{"compound": "AlI* -> Al* + I* on Al/Sc-terminated Al₃Sc (111)", "method": "r²SCAN+rVV10//rev-vdW-DF2", "remark": "this method puts whole depositions too far uphill", "reaction energy with each species adsorbed separately [eV]": -0.19}
{"compound": "m-ZrO₂", "system": "Hᵢ, +1 charge state, 1 × 10²⁰ defects per cm³, at 300 K within the relaxation time approximation, excluding scattering by free carriers", "method": "HSE06 (partly with r²SCAN force constants) + T-matrix and Boltzmann transport", "remark": "the same calculation in r2SCAN missed its lab check on dopants that give free carriers; the defect's scattering is probably a little low; the host's anharmonic force constants fit less well than usual", "frequency at which the cumulative κL reaches 50% of its total [THz]": 2.8, "phonon mean free path Λ corresponding to a normalized cumulative thermal conductivity of 50% [nm]": 31}
{"compound": "zinc-blende GaAs", "space_group": "F-43m", "system": "O on As's site, charge 0, spin 1/2, about C3v symmetry, nucleus: As with 4 Ga at 2.45 to 2.48 Å, 8.33 Å from the atom with the most spin, mean of 6 alike", "method": "PBEsol on HSE06 geometries", "remark": "this charge is never the stable one; the isotropic part lacks core polarization; in a test radical the isotropic part was over 25% off the all-electron value", "isotropic part of the ⁷⁵As hyperfine interaction [MHz]": 12.6, "⁷⁵As dipolar hyperfine coupling A_dip (A∥ = A_iso + 2A_dip) [MHz]": 0.98}
{"compound": "TiAl", "space_group": "P4/mmm", "system": "N trapped at a vacancy of Al, N next to 1 Al and 4 Ti", "method": "RPBE on rescaled r²SCAN geometries", "remark": "not checked against measurements; run without spin, though r2SCAN would give the crystal moments", "ZPE-uncorrected E_bind(N_i–vacancy) with attraction taken as positive [eV]": 0.74, "Eb(N–vacancy) for interstitial N (positive = bound, incl. r²SCAN ZPE) [eV]": 0.74}